Computed values

AlIn2NSb2 [C2/m] by GGA-PBE => mean distance from the N site to its 2 nearest neighbours 1.579 Å
In3Al5Sb8 [Cm], +1% biaxial strain in the (010) plane by GGA-PBEsol => calculated smallest direct gap 0.524 eV
CrZrN2 [P4/mmm] by GGA-PBE => volume 10.9 Å³ per atom
Ti [P6/mmm], +0.8% biaxial strain in the (11-20) plane by GFN1-xTB (tight binding) => energy relative to the unstrained cell 1.991 meV/atom, mean in-plane stress, positive in tension 1.787 GPa